[PBEsol] In4P3As (space group R-3m), neutral P-on-In antisite (next to 6 P), 32-atom cell: mean radial displacement of the defect's first coordination shell (positive outward) = -0.117 Å, maximum change in position of a host atom = 0.358 Å
[PBEsol] HfZrN2 (space group P4/nmm), neutral Zr vacancy, 32-atom cell: mean radial displacement of the defect's first coordination shell (positive outward) = 0.055 Å, maximum change in position of a host atom = 0.079 Å
[PBE+D3(BJ)] TiSSe (space group P3m1), neutral Se vacancy, 27-atom cell: mean radial displacement of the defect's first coordination shell (positive outward) = 0.266 Å, maximum change in position of a host atom = 0.269 Å
[r2SCAN] Y3ScO6 (space group R3), neutral O vacancy (site 1 of 2), 30-atom cell: mean radial displacement of the defect's first coordination shell (positive outward) = 0.058 Å, maximum change in position of a host atom = 0.100 Å